DFT results

With PBEsol ΔSCF on r²SCAN+rVV10 geometries, we obtain for a surface Al atom (bonded to 4 O and F, and to Cl of the adsorbate; 1.7 Å below the adsorbate-free surface's top heavy atom) beside intact adsorbed ZrCl4 on a-Al2O3 with F coverage of 7.2 nm⁻² (θ = 0.90 nm⁻²) (remark: its lab check passed, but had no case like this; one small patch, and a learned potential made the glass; the surface is metastable, as it has a lower form; its calibration, in a metal, may not carry over; a bond of the surface opens) a core-level Al 2p3/2 binding energy (from the vacuum level of the adsorbate-free surface, calibrated to one measured line) of 81.29 eV. Calculations on a short-circuited Al(111)/wurtzite Al0.67Sc0.33N(0001)/Al(111) capacitor (8 cation planes thick, ordered alloy with zigzag chains of the rarer cation, fcc Al strained to fit the film, abrupt single-domain model, with 1/3 O added for each outermost cation at its top interface) with LDA on r²SCAN+rVV10 geometries (remark: not checked against measurements; an electrode reconstructed) yield a difference between the polarities in the two interfaces' mean electron barrier (polarized up minus down) of -0.51 eV and an energy difference between the polarities (polarized up minus down) of -0.26 J/m². With transition-state theory on rev-vdW-DF2//r²SCAN+rVV10, we obtain for the reaction O-[C4H12NSi]* + Zr(NMe2)4 → O-Zr(NMe2)3* + [C4H12NSi]NMe2* (Zr(NMe2)4 = tetrakis(dimethylamido)zirconium) at a full inhibitor layer of bis(dimethylamino)dimethylsilane (bound by SiMe2(NMe2)2 + H* → SiC4H12N* + C2H7N; 2.3 per nm²), less one molecule per cell, on hydroxylated m-ZrO2(-111) slab carrying 4.5 bridging OH per nm² (in-plane cell area 1.33 nm², pressure of the gas 10 Pa) (remark: not checked against measurements; an unconfirmed saddle; other bonds change too; the product can fall back, so it assumes a further step that takes 1 s; with estimated vibrations) a log10 of the net rate per site in s⁻¹, ignoring competing reactions (150 °C) of -35.6, a log10 of the net rate per site in s⁻¹, ignoring competing reactions (250 °C) of -30.4 and a log10 of the net rate per site in s⁻¹, ignoring competing reactions (350 °C) of -27.3. With r²SCAN+rVV10 with PBEsol's Born charges and ε∞, we obtain for rutile TiO2 with 2 La for Ti and 2 interstitial H in 8 formula units (lowest arrangement found, stress-free, space group P-1, the ideal rutile cell's axes a ≤ b, single domain at 0 K and fixed strain) (remark: this method missed its lab check; the rutile cell is probably only metastable; the rutile cell is partly reconstructed; functionals disagree over twofold along one direction; functionals disagree on whether it's polar; undoped rutile TiO2 comes out much too soft) a lowest principal static permittivity of 18.2, a middle principal static permittivity of 66.0 and a highest principal static permittivity of 129. Calculations on an arsenic interstitial defect (As_i) in cubic diamond (carbon) (q = +2, 1 unpaired spin) with HSE06 (remark: from a small supercell, whose images affect the defect strongly) yield an on-site force constant of As (softest direction) of 44.9 eV/Å², an on-site force constant of As (intermediate direction) of 54.4 eV/Å² and an on-site force constant of As (stiffest direction) of 56.9 eV/Å². Calculations on the etch step *Hf + *OH + HCl(g) → *Hf-Cl + H2O(g) (HCl turning OH into H2O) on hydroxylated monoclinic HfO2(001), with 7.6 bridging OH per nm² (1.06 nm² cell) with r²SCAN+rVV10 (remark: not checked against measurements) yield an adsorption energy before reaction (negative if bound) of -0.40 eV and a reaction energy (from the separated reactants to the separated products) of 0.08 eV. Calculations on a pair of neutral Ag atoms in vacuum (energetically most favorable electronic state identified) with scalar-relativistic r²SCAN yield an energy of the next electron configuration found above the lowest (0.45 Å apart) of 0.18 eV, an energy of the next electron configuration found above the lowest (0.9 Å apart) of 0.27 eV, an energy of the next electron configuration found above the lowest (1 Å apart) of 0.01 eV, an energy of the next electron configuration found above the lowest (1.1 Å apart) of 0.05 eV, an energy of the next electron configuration found above the lowest (1.2 Å apart) of 0.18 eV and an energy of the next electron configuration found above the lowest (1.3 Å apart) of 0.62 eV. Calculations on [GaCl(H2O)5]²⁺ in aqueous solution (singlet octahedral complex) with B3LYP-D4/C-PCM with no outer waters yield a bond length from Ga to Cl of 2.242 Å, a shortest bond length from Ga to water of 2.024 Å and a longest bond length from Ga to water of 2.042 Å. Calculations on interstitial N at the asymmetric 52.2° grain boundary (3 -4 0)/(2 -11 10) (Σ75) in fcc Cu (site ranked 64 of 90 from the most stable by a learned potential, 1.04 solute atoms per nm²) with r2SCAN yield a shortest N-Cu distance of 1.90 Å, a Bader charge of the N solute of -1.25 e and a Voronoi volume of the N solute of 7.4 Å³. Calculations on the reaction TiI4* + SiH3* → TiI3* + SiH3I* on Si-terminated TiSi(210) (axes b < c < a) with RPBE//rev-vdW-DF2 (remark: this method puts whole depositions too far uphill) yield a reaction energy (each species adsorbed separately) of -0.28 eV. Calculations on an In atom (bonded to 4 O at 1.99 to 2.21 Å) in amorphous InZnO_x (In/Zn = 1/1) (melt-quench model no. 1, without defects) with r²SCAN with semicore states (remark: such values missed their lab check, which had only other elements; a learned potential made the glass) yield a quadrupole coupling C_Q of ¹¹⁵In of -469 MHz. Calculations on a free-standing 0.7 nm thick (110) film of Ta (Im-3m) (3 atomic layers, with 6.5 N atoms/nm² adsorbed in an ordered layer on the top face) with r2SCAN (remark: this method missed its lab check on elements' work functions) yield a work function (mean of the top and bottom faces) of 4.70 eV. With LAK on r²SCAN geometries, we obtain for an In atom (bonded to 6 O; 3.87 Å from the defect) at interstitial H (charge -1; as a hydroxyl; nearest metals Zn at 2.4 Å, Zn at 2.4 Å, In at 2.7 Å, In at 2.7 Å and Ga at 2.7 Å) in amorphous indium gallium zinc oxide with an atomic ratio of In:Ga:Zn = 5:1:3 (remark: such values missed their lab check, which had only other elements; a learned potential made the glass; it may ionize in a larger cell; metals trap two of the electrons, and in HSE06 such forms are almost never as stable as charge +1; the sign means little, as η is near 1) a quadrupole coupling C_Q of ¹¹⁵In of -94 MHz. With r²SCAN+rVV10, we obtain for the band of the symmetric Si-H stretch of SiH2 bonded to Cl and Si (one mode per cell) at the reacting site after the step SiH2Cl2(g) → SiH2Cl* + Cl* (at the two atoms of one dimer (bare Si and bare Si)) on Si(001)-(2×1) slab with the remaining surface sites passivated by hydrogen (2.4 nm² supercell) (remark: the product may have lower forms) a mean length of the stretching bonds of 1.484 Å and a Cartesian force constant between the bond's two atoms (along the bond) of 16.8 eV/Å². With optB88-vdW//rev-vdW-DF2, we obtain for Cl–H bond scission in adsorbed HCl on Mo(321) with a Cl precoverage of 9.0 × 10^14 cm⁻² (1.11 nm² surface supercell) (remark: not checked against measurements; the layer rearranges into a higher form than its reference, and a lower one may exist) a reaction energy (each species adsorbed separately) of -1.17 eV. With HSE06 on r²SCAN geometries, we obtain for an O atom (bonded to 2 In and 2 Zn; 2.95 Å from the defect) at interstitial H (charge -1; as H on metal; nearest metals In at 1.9 Å, In at 2.0 Å, In at 3.6 Å, In at 3.7 Å and In at 3.7 Å) in low-density amorphous structure of InGaZnO4 at 5.53 grams per cubic centimetre (remark: such values missed their lab check; a learned potential made the glass; usually not the lowest form at this charge) a quadrupole coupling C_Q of ¹⁷O of 2.97 MHz.